Simulation summary

BaCuScTe3 (space group Cmcm), (130) surface, ending in Cu over Ba by r2SCAN+rVV10 → γ_surf 0.5 J/m^2
Ta3S2 (space group Aem2), (010) surface, ending in S over Ta by r2SCAN meta-GGA → γ_surf 0.2 J/m^2
CeOs2B2 (001) surface (space group Fddd, No. 70), outermost layer Os, subsurface CeB2 by r2SCAN meta-GGA → γ_surf 2.4 J/m^2
Ca5Pt4Au (110) surface (space group P4/mmm, No. 123), outermost layer Ca5Pt4Au, subsurface Ca5Pt4Au by r2SCAN meta-GGA → γ_surf 0.8 J/m^2
Cu2ZnSiSe2S2 (space group C2), (001) surface, ending in half a plane of Zn over Se by r2SCAN meta-GGA → γ_surf 0.6 J/m^2
LaV2Al20 (110) surface (space group Fd-3m, No. 227), outermost layer a half-occupied layer of VAl, subsurface 2 Al by r2SCAN meta-GGA → γ_surf 1.4 J/m^2
Au2Al (021) surface (space group Pnnm, No. 58), outermost layer Au2Al, subsurface Au by r2SCAN meta-GGA → γ_surf 0.9 J/m^2
beta-Ca2SiO4 (010) surface, outermost layer a half-occupied layer of Ca2O2, subsurface CaO2, Si, 2 O, Si, CaO2 and Ca2O2 by r2SCAN meta-GGA → γ_surf 1.0 J/m^2
Y3RuO7 (011) surface (space group C2221, No. 20), outermost layer O, subsurface 2 O by r2SCAN meta-GGA → γ_surf 1.1 J/m^2
Ruddlesden-Popper Sr2MoO4 (101) surface, outermost layer a half-occupied layer of O, subsurface Sr by r2SCAN meta-GGA → γ_surf 1.2 J/m^2
SrB2O4 (102) surface (space group Pbcn, No. 60), outermost layer a half-occupied layer of O, subsurface a half-occupied layer of B2O2, a half-occupied layer of SrO2, a half-occupied layer of B2O2, a half-occupied layer of O and Sr by r2SCAN meta-GGA → γ_surf 0.5 J/m^2
SrSn2As2 (space group R-3m), (01-12) surface, ending in Sn over As by r2SCAN+rVV10 → γ_surf 0.5 J/m^2
RuSbS (space group P21/c), (001) surface, ending in Sb over S by r2SCAN meta-GGA → γ_surf 1.2 J/m^2
Dy3InN (space group Pm-3m), (111) surface, ending in half a plane of N over Dy3In by r2SCAN meta-GGA → γ_surf 1.5 J/m^2
Sr2CuO2(CO3) (space group I4/m, No. 87), (001) surface plane, outermost layer a half-occupied layer of O, subsurface a half-occupied layer of O4C4, a half-occupied layer of O and Sr by r2SCAN meta-GGA → γ_surf 0.7 J/m^2
MgP4 (space group P21/c), (001) surface, ending in half a plane of Mg over P by r2SCAN meta-GGA → γ_surf 1.1 J/m^2
CuZrF6 (111) surface (space group P-1, No. 2), outermost layer F, subsurface 2 F by r2SCAN meta-GGA → γ_surf 0.3 J/m^2
Sr2PtIn2 (20-1) surface (space group C2/m, No. 12), outermost layer Sr, subsurface Sr and In by r2SCAN meta-GGA → γ_surf 0.5 J/m^2
FeGa2Se4 (001) surface (space group P-42m, No. 111), outermost layer a half-occupied layer of Fe, subsurface 2 Se by r2SCAN meta-GGA → γ_surf 0.4 J/m^2
double perovskite Ca2FeSbO6 (10-1) surface, outermost layer 2 O, subsurface O by r2SCAN+U → γ_surf 1.4 J/m^2
Sr5Al9 (space group R-3m), (01-12) surface, ending in Al over Sr by r2SCAN meta-GGA → γ_surf 0.9 J/m^2
Mg3Ta6O11 (10-10) surface (space group P-3m1, No. 164), outermost layer a half-occupied layer of O, subsurface MgO by r2SCAN meta-GGA → γ_surf 1.8 J/m^2
Sr4NiO6 (01-12) surface (space group R-3c, No. 167), outermost layer a half-occupied layer of Sr, subsurface O by r2SCAN+U → γ_surf 1.3 J/m^2
SrP3 (20-1) surface (space group C2/m, No. 12), outermost layer Sr, subsurface Sr and 6 P by r2SCAN meta-GGA → γ_surf 0.6 J/m^2
SnV4O12 (001) surface (space group C2, No. 5), outermost layer O, subsurface a half-occupied layer of V and O by r2SCAN meta-GGA → γ_surf 0.6 J/m^2
C8H12Cu2O8P2 (001) surface (space group P21/c, No. 14), outermost layer H (out of H2P), subsurface H (out of HO), HO, a half-occupied layer of C, O (out of HO), HP (out of H2P) and CH by r2SCAN+rVV10 → γ_surf 0.5 J/m^2
BaFe4O7 (10-10) surface (space group P63/m, No. 176), outermost layer BaFe2O4, subsurface Fe4O6 by r2SCAN+U → γ_surf 1.0 J/m^2
GdNiIn2 (001) surface (space group Cmcm, No. 63), outermost layer In, subsurface GdNi by r2SCAN meta-GGA → γ_surf 1.4 J/m^2
RbV3O8 (011) surface (space group P21/m, No. 11), outermost layer O, subsurface O and O by r2SCAN meta-GGA → γ_surf 0.3 J/m^2
AgSnF5 (10-2) surface (space group C2/c, No. 15), outermost layer F, subsurface AgSnF3 by r2SCAN meta-GGA → γ_surf 0.4 J/m^2
BaTe2F10 (40-1) surface (space group C2/c, No. 15), outermost layer F (out of 3 F), subsurface TeF (out of TeF2), F (out of TeF2), 2 F (out of 3 F) and Ba by r2SCAN+rVV10 → γ_surf 0.3 J/m^2
ThRh4B4 (101) surface (space group P42/nmc, No. 137), outermost layer a half-occupied layer of Th2B2, subsurface Rh by r2SCAN meta-GGA → γ_surf 2.1 J/m^2